First-principles data

Compound  Symmetry  Functional  Result
monoclinic Ge$_{3}$TeI$_{2}$Br$_{2}$  C2  r2SCAN+rVV10  energy relative to competing phases 32 meV/atom
monoclinic Rb$_{2}$TlH$_{3}$S$_{3}$  Cm  HSE06  energy relative to competing phases 10 meV/atom
triclinic Cs$_{4}$Te$_{2}$Se$_{3}$S  P1  r2SCAN+rVV10  energy relative to competing phases 2 meV/atom
CaThIr2P2  P-3m1  r²SCAN  energy relative to competing phases 64 meV/atom; DOS at E$_{F}$ 0.67 per eV per atom